DFT results

According to DFT-PBEsol, the K$_{2}$Zn$_{6}$O$_{7}$(1 1 0) surface in P4$_{2}$/mnm, no. 136 (7.7 Å slab) has a work function of 3.53 eV.
According to DFT-PBEsol, the (11-20) surface of B2AsSb in P3m1 (5.3 Å film) has a work function of 5.32 eV.
According to r2SCAN+rVV10, the EuB$_{6}$(1 1 0) surface in Pm$\bar{3}$m, no. 221 (5.8 Å slab) has a work function of 5.09 eV. Measurements on EuB6 (Pm-3m) find a work function of 4.9 eV (thermionic emission).
According to optB88-vdW, the Heusler NbRu$_{2}$Al(1 1 0) surface (6.5 Å slab) has a work function of 4.86 eV.